Computed values

Q: What does r2SCAN+rVV10 give for the reaction B-O + H2 → B-H + H-O of one molecule with one B-O bond in Si₃₀B₈O₇₂ glass (a borosilicate with cation ratio B:Si = 4:15) (for one 1.38 Å bond taken because it yields a low product, with the molecule placed alongside but not yet reacted, the attacked B being bonded to 3 O and the leaving O to 2 B at an angle of 130° to that bond) (remark: the glass is a bond-switching model)?
A: The distance between the attacked B and the leaving O is 1.38 Å, the d(B–H) between the attacked atom and the attacking atom from the molecule is 3.69 Å, the distance between the molecule's attacking and transferred hydrogen atoms is 0.75 Å and the d(O_leaving–H_transferred) is 2.83 Å.